PBE+D3(BJ) predicts that a (10-10)-oriented 3R-copper indium oxide surface (slab thickness = 3.9 Å) has an electron work function of 5.3 eV. r2SCAN gives a (100)-oriented TiFeB2 surface [Pmn2_1] (slab thickness = 7.5 Å) (remark: not the ground state; doubtful) an electron work function of 4.2 eV. WC gives a (001)-oriented HfTa2Ge2Si4 surface [C222] (slab thickness = 6.7 Å) an electron work function of 4.6 eV. PBEsol predicts that a (110)-oriented AuCu2Sn3 surface [C2/m] (slab thickness = 12.4 Å) has an electron work function of 4.4 eV. PBEsol predicts that a (11-20)-oriented Ru2NiCu surface [R-3m] (slab thickness = 7.8 Å) has an electron work function of 4.6 eV. WC gives the (100) surface of NbGa3 [I4/mmm] (5.7 Å film) an electron work function of 4.3 eV. PBEsol gives a (100) film of LaFeSi (about 8 Å thick (on the ordered crystal's own axes), with Li for the outermost La) an electron work function of 4.0 eV. r2SCAN gives a (100)-oriented WRuN surface [P4/nmm] (slab thickness = 4.2 Å) an electron work function of 4.7 eV. r2SCAN predicts that a (10-10) slab of Pd (palladium) (ca. 9 Å thick, outermost palladium exchanged for copper) has an electron work function of 4.8 eV. PBEsol predicts that the (110) surface of Heusler TiCo2Sn [Fm-3m] (8.5 Å film) has an electron work function of 4.3 eV. PBEsol predicts that a (100)-oriented TiNbO4 surface [I-4m2] (slab thickness = 5.9 Å) has an electron work function of 3.5 eV. LDA gives a (001) slab of NbB (niobium monoboride) (ca. 8 Å thick, outermost niobium exchanged for tantalum) an electron work function of 3.7 eV. PBE gives a (010)-oriented TaTiSi2 surface [Pmc2_1] (slab thickness = 10.0 Å) an electron work function of 4.2 eV. revPBE predicts that the (001) surface of C54 TiSi2 [Fddd] (6.4 Å film) has an electron work function of 3.7 eV. Experimentally, TiSi2 (Fddd) has a work function of 3.95 eV. PBEsol predicts that a (110)-oriented IrCo2Ga3 surface [P4/mmm] (slab thickness = 8.3 Å) has an electron work function of 5.0 eV. HSEsol predicts that a (100) slab of TaAs (tantalum arsenide) (thickness ≈ 9 Å) has an electron work function of 5.0 eV. PBEsol predicts that a (100) slab of Hf2Pd (ca. 8 Å thick, outermost palladium exchanged for silver) has an electron work function of 3.6 eV. optB88-vdW predicts that a (11-20)-oriented ScHfSi surface [P6_3/mmc] (slab thickness = 9.3 Å) has an electron work function of 2.9 eV. PBE gives a (110)-oriented TiCo2Al surface [P4/mmm] (slab thickness = 6.2 Å) an electron work function of 4.5 eV. PBEsol predicts that a (001) film of Li2AgSn2 (about 10 Å thick (on the ordered crystal's own axes), with Cd for the outermost Li) has an electron work function of 4.4 eV. LDA predicts that a (010)-oriented WMo2 surface [Fmmm] (slab thickness = 6.7 Å) has an electron work function of 5.0 eV. PBEsol gives a (110)-oriented Heusler MnFe2Si surface (slab thickness = 5.8 Å) (remark: doubtful) an electron work function of 4.7 eV. LDA predicts that a (010) slab of NbMn (film thickness ~11 Å, {110}-oriented with respect to the parent cubic axes, Fe in place of the outermost Mn) has an electron work function of 4.2 eV. LDA predicts that the (110) surface of NbP [I41md] (4.7 Å film) has an electron work function of 5.0 eV.